formula & method & remark & E$_{ads}$ (vs. isolated atom, negative = bound) [eV] \\
\hline
single V adatom on the Cu(111) surface & GGA-PBEsol & the same calculation in r2SCAN+rVV10 missed its lab check on metal adatoms & -3.286 \\